Calculated properties

Formula  Symmetry  Case  Functional  Remark  Result
gaseous 1-methylcyclopentadiene (MeCpH)  -  C atom (bonded to H and 2 C; C-C 1.35 to 1.46 Å; the lower in binding energy of 2 such), isolated molecule  CCSD(T) with a fixed core hole on r²SCAN+rVV10 geometries  -  carbon 1s core-electron binding energy shift (ΔCEBE) from C bonded to 4 H in gaseous CH4 -0.82 eV
indium gallium zinc oxide (ZnInGaO4)  R3m, #160  aluminum incorporated on the zinc sublattice (Al_Zn), ordered structure, +1 charge state  PBEsol (partly with r²SCAN force constants) + T-matrix  not checked against measurements; the defect's scattering is probably a little low; a charged defect's resonance can depend on the cell's size; the real, disordered material conducts heat much less well  lowest phonon scattering resonance frequency (sharp or broad) from phase-shift analysis 4.6 THz
reaction HfH(NH2)CpCl2* → HfHCpCl2* + NH2* on Hf/N-terminated HfN(100)  -  -  harmonic transition-state theory on rev-vdW-DF2  this method missed its lab check on barriers  200 °C forward rate constant, log10(k/s⁻¹) 4.4; 300 °C forward rate constant, log10(k/s⁻¹) 5.8; 400 °C forward rate constant, log10(k/s⁻¹) 6.8; base-10 logarithm of the per-site reverse rate constant in s⁻¹ at 300 °C and unit coverages 7.7
(110) 180° domain wall in orthorhombic Pca21 Hf0.75Zr0.25O2  -  a twin that exchanges a and b, by the operation (b,-a,-c), cations ordered with one Zr in each 12-atom cell  HSE06 on r²SCAN+rVV10 geometries  not checked against measurements  calculated band-gap energy (of a single domain, on the supercell's k-mesh) 5.83 eV; calculated band-gap energy (with the walls, on the supercell's k-mesh) 5.73 eV; valence band maximum referenced to the monodomain VBM 0.06 eV; change in conduction band minimum from the single-domain value -0.04 eV
diffusion of the pair of substitutional S and a vacancy on Si sites along the coincidence interface of C54 TiSi2(001) with two sheets of graphene  -  matched at 1:4 surface cells, rotated by 0.1°, graphene strained by -2.8% and -3.4%, with a the shortest axis and c the longest  rev-vdW-DF2  the same calculation in r2SCAN missed its lab check; an idealized interface  energy change on moving the defect from bulk TiSi2 to the boundary (negative if energetically favourable) -2.67 eV
bare AlN(000-1)-2×2 surface with Al adatoms  -  reaction B(C2H5)3(g) → B(C2H5)2* + C2H5* (dissociative adsorption; B(C2H5)2 goes to the N rest atom and C2H5 to the Al adatom) at an adatom and the nearest rest atom (bare Al and bare N), lateral cell area of 1.00 nm²  HSE06-D3(BJ)//r²SCAN+rVV10  r2SCAN+rVV10 missed its lab check on barriers  surface reaction barrier from the adsorbed reactant, E_act 0.43 eV; transition-state energy relative to the separated reactants -1.55 eV; reverse activation energy 1.99 eV; energetic span of the reaction path (largest rise from any state to a later one) 0.43 eV
zinc-blende ZnSe  F-43m  Si on Zn's site, charge +2, no free-carrier scattering  PBEsol (partly with r²SCAN force constants) + T-matrix and Boltzmann transport  the same calculation in r2SCAN missed its lab check on dopants that give free carriers; the defect's scattering is probably a little low  defect concentration at which κ_latt(300 K) is 10% below its defect-free value 3.6e+19 cm⁻³; defect concentration at which κ_latt(300 K) is 50% below its defect-free value 6.4e+20 cm⁻³
monoclinic zirconia  -  nickel incorporated on the zirconium sublattice (Ni_Zr), charge -1, spin 1/2, about C1 symmetry, nucleus: Ni with 6 O at 1.86 to 2.19 Å, part of the defect and with the most spin  r²SCAN on HSE06 geometries  transition-metal guests' couplings missed their lab check; much of the isotropic part may be the PAW potential's error; the orbital term is left out, and may be large  ⁶¹Ni isotropic hyperfine coupling constant a_iso 31.8 MHz
Si  Fd-3m  interstitial La at the perfect 60° dislocation, Burgers vector 1/2⟨110⟩, line along ⟨110⟩, glide plane (111), core structure: glide set, with a 5/7 ring and its core atoms paired along the line, one defect per 15.4 Å of line  DFT-r2SCAN  this method missed its lab check  binding energy to the dislocation (positive = attractive) at a Fermi level 0.21 eV above the VBM 4.23 eV; binding energy to the dislocation (positive = attractive) at a Fermi level 0.34 eV above the VBM 4.23 eV
gas-phase dissociation SbCl3(OMe2)⁻ (in loosely held pieces) → SbCl2(OMe2) + Cl⁻  -  -  ωB97M-V//ωB97X-D3(BJ)  not checked against measurements  reaction energy for dissociation at 0 K 1.53 eV
RuO2  P42/mnm  Ar trapped at a vacancy of O, Ar next to 3 Ru and 9 O  PBEsol on rescaled r²SCAN geometries  not checked against measurements; run without spin, though r2SCAN would give the crystal moments; the small cell strains the interstitial, raising its energy  interstitial Ar–vacancy binding energy without zero-point correction (positive = attractive) 5.08 eV; zero-point-corrected vacancy binding energy E_bind of interstitial Ar (ZPE from r2SCAN, positive when binding is favorable) 5.09 eV
amorphous InGaZnO_x (In/Ga/Zn molar ratio 2/1/3)  -  O atom (of a hydroxyl; neighbours Zn at 1.93 Å (which has 4 O), Zn at 2.08 Å (5 O), Zn at 2.14 Å (5 O); H at 0.976 Å; 0.98 Å from the defect) at interstitial H (charge -1; as a hydroxyl; nearest metals Zn at 2.3 Å, Zn at 2.4 Å, Zn at 2.5 Å, Zn at 2.6 Å and In at 2.8 Å)  r²SCAN ΔSCF  a learned potential made the glass; metals trap two of the electrons, and in HSE06 such forms are almost never as stable as charge +1; includes a lasting rearrangement of the glass; without the cell's charged background, about 0.2 eV higher per unit of positive charge  O 1s binding energy relative to the average for oxygen in the defect-free film 1.17 eV
Ru(0001), with a quarter layer of O in hcp hollows (2×2)  -  band of the symmetric C-H stretch of CH3 bonded to Al (one mode per cell) at the reacting site after the step AlMe3 → AlMe2* + Me*, 1.0 nm² cell  DFT-PBEsol  not checked against measurements; the product may have lower forms  surface-normal component of the infrared intensity per cell 3.5 km/mol
B3 aluminum antimonide  -  oxygen interstitial defect (O_i), neutral, defect concentration 1 × 10²⁰ cm⁻³  r²SCAN + T-matrix and Boltzmann transport  this method missed its lab check; rough, as an atom is too loosely held to be harmonic  average phonon-defect scattering rate at 0.5 THz due to force-constant changes only 0.021 ns⁻¹; average phonon-defect scattering rate at 1 THz due to force-constant changes only 71 ns⁻¹; average phonon-defect scattering rate at 1.5 THz due to force-constant changes only 47 ns⁻¹; average phonon-defect scattering rate at 2 THz due to force-constant changes only 44 ns⁻¹; average phonon-defect scattering rate at 3 THz due to force-constant changes only 33 ns⁻¹
platinum dialuminide (PtAl2)  Fm-3m, #225  freestanding 1.25 nm (110) film, thickness of 6 atomic planes  DFT-r2SCAN  not checked against measurements  energy per atom relative to the bulk crystal at 0 K 0.255 eV per atom; energy relative to bulk, normalised to the nominal surface area (T = 0 K) 1.50 J/m^2
InF3(01-12)  -  ligand transfer F* + HCOOH → HCOO* + HF, which hands HCOO to a top In atom (originally bonded to 6 F), A = 1.17 nm² per surface cell  ωB97M-V//r²SCAN+rVV10  r2SCAN+rVV10 missed its lab check on barriers; a lower path may exist; the barrier may be largely the molecule's release from another site  forward activation barrier starting from the adsorbed reactant 1.06 eV; transition-state energy relative to the separated reactants -0.04 eV; reverse activation energy from the adsorbed products 0.32 eV